Q: What does PBEsol give for the (001) surface of pyrite-type SnO2 (Pa-3) (10.3 Å film)?
A: The surface energy is 1.59 J/m2.

Task: estimate the PBEsol result for the (11-20) surface of N-phase sodium metaniobate (11.0 Å thick layer).
Answer: electron affinity 3.99 eV

Q: What does r²SCAN give for a neutral nitrogen monovacancy (site 4 of 8) in monoclinic Ge3N8Si2Sn (Pm) (28-atom supercell)?
A: The mean outward shift of the defect site's first shell of neighbours is -0.090 Å and the largest shift of a host atom is 0.384 Å.

Task: estimate the LAK result for a neutral molybdenum monovacancy (site 1 of 2) in hexagonal molybdenum mononitride (MoN) (P63/mmc) (supercell of 32 atoms, under nitrogen-rich conditions) (remark: doubtful: it includes the strain energy of another functional's geometry).
Answer: formation energy -0.23 eV

Task: estimate the SevenNet-0 (machine-learned potential) result for the (0 1 0) surface of monoclinic gallium sesquiselenide (17.5 Å thick layer).
Answer: surface energy 0.22 J/m2

As measured, GaN (P63mc) has an electron affinity of 4.1 eV (n-type).
Task: estimate the r²SCAN result for the (1 1 0) surface of zinc-blende gallium mononitride (9.7 Å thick layer).
Answer: electron affinity 4.19 eV

Q: What does PBEsol give for the (0 1 0) surface of monoclinic AlAsInP (Pm) (14.3 Å thick layer)?
A: The electron affinity is 4.40 eV.

Q: What does r²SCAN give for the (1 0 1) surface of tetragonal zinc gallium sulfide (ZnGa2S4) (I-42m) (18.6 Å thick layer)?
A: The calculated band gap is 2.37 eV.

Measurements on CaCO3 (Pnma) find a formation enthalpy of -1207 kJ/mol (BaCO3 type, 298 K).
Q: What does PBE give for CaCO3 (Pnma)?
A: The formation energy is -2.29 eV/atom.

Task: estimate the PET-MAD-S 1.6 (machine-learned potential) result for trigonal Al2NbRu3 (P-3m1) (remark: without LO-TO splitting).
Answer: highest zone-center phonon 312 cm-1

Task: estimate the LDA result for a neutral Ge-on-Si antisite (next to 3 C) in Si5C4Ge (Cm) (30-atom cell, from the pure elements) (remark: doubtful: it includes the strain energy of another functional's geometry).
Answer: formation energy 0.94 eV

Task: estimate the PBE result for monoclinic As2Ga5N2P (Cm).
Answer: formation energy -0.21 eV/atom

Q: What does PBEsol give for Cu substituting for Ni in LiNiGa2 (Fm-3m) (1 in 8)?
A: The substitution energy is 0.73 eV.

Task: estimate the HSE06@PBE result for the (100) surface of In2Al3P5 (Imm2) (8.0 Å film).
Answer: ionization potential 6.04 eV

Task: estimate the r2SCAN+D3(BJ) result for the (11-20) surface of CsSbF6 (R-3) (3.8 Å film).
Answer: electron affinity 3.31 eV

Task: estimate the PBEsol result for the (1 1 0) surface of L10 FeNi (8.9 Å thick layer) (remark: doubtful: it includes the strain energy of another functional's geometry).
Answer: surface energy 2.76 J/m2

Q: What does AM05 give for substitutional tin on the gallium site in rhombohedral indium gallium zinc oxide (InGaZnO4) (R3m) (1/4 substitution) (remark: doubtful: it includes the strain energy of another functional's geometry)?
A: The substitution energy is 2.16 eV.

Task: estimate the MACE-MPA-0 (machine-learned potential) result for monoclinic C2CaCdO6 (P21/c).
Answer: formation energy -1.97 eV/atom

Task: estimate the PBE+D3(BJ) result for substitutional phosphorus on the oxygen site in beta-CdH2O2 (biaxially strained by -1.6% in the ordered crystal's own (0001) plane, 1 out of 12).
Answer: lattice constant a 3.496 Å, lattice constant c 4.944 Å, mean distance from the doped site to its nearest neighbour 1.415 Å and change in volume per atom 6.424 %

Q: What does PBEsol+D3 give for a neutral potassium monovacancy in monoclinic ClKO3 (P21/m) (40-atom supercell, elemental reference states) (remark: doubtful: it includes the strain energy of another functional's geometry)?
A: The formation energy is 6.41 eV.

Task: estimate the PBEsol result for the (110) surface of ZnTe (F-43m) (8.6 Å film).
Answer: mean distance to the nearest neighbour 2.583 Å, distance between the film's outermost nuclei 6.867 Å and shortest distance between two atoms 2.575 Å

Measurements on GaSe (phase not stated) find an electron affinity of 3.35 eV.
Q: What does rev-vdW-DF2 give for a sheet of 3R-gallium monoselenide (number of layers: 4) (remark: doubtful)?
A: The electron affinity is 4.38 eV.

Task: estimate the HSE06 result for the (11-20) surface of trigonal Al2As3B (P3m1) (5.8 Å thick layer) (remark: doubtful: the step to a band edge, which was taken from another method's bands, may not hold here).
Answer: ionization potential 5.02 eV

Task: estimate the PBEsol result for orthorhombic cobalt tetraboride (CoB4) (Pnnm).
Answer: density of states within about 0.2 eV of the Fermi level 0.434 states/eV per atom

Task: estimate the PBEsol result for substitutional oxygen on the nitrogen site (site 1 of 8) in trigonal ordered Ta0.375Nb0.625N (P3m1) (dopant: O, 12.5%).
Answer: density of states within about 0.4 eV of the Fermi level 0.203 states/eV per atom

Q: What does LDA give for triclinic As3Ga2In4P3 (P1)?
A: The energy of mixing from In2GaP3 and In2GaAs3 in the Imm2 structure is 8.899 meV/atom.

Task: estimate the AM05 result for the (10-10) surface of rhombohedral B2TaTi (R-3m) (3.7 Å thick layer) (remark: doubtful: it includes the strain energy of another functional's geometry).
Answer: surface energy 3.30 J/m2

Task: estimate the r²SCAN result for zinc-blende aluminum monophosphide (F-43m).
Answer: volume 20.5 Å³/atom

Q: What does PBE give for the (0 1 0) surface of orthorhombic platinum monosilicide (Pnma) (7.3 Å thick layer)?
A: The surface energy is 1.42 J/m2.

Task: estimate the revPBE result for a (110) film of HfRu (thickness ≈ 11 Å, Nb substituted for the outermost Hf).
Answer: density of states within about 0.2 eV of the Fermi level 0.567 states/eV per atom

Q: What does WC give for CsRbAgSbI6 (P4mm)?
A: The calculated band gap is 0.00 eV.

Q: What does PBE give for the (1 1 0) surface of zinc-blende cadmium(II) telluride (F-43m) (7.0 Å thick layer)?
A: The mean distance to the nearest neighbour is 2.808 Å, the distance between the film's outermost nuclei is 5.027 Å and the shortest distance between two atoms is 2.794 Å.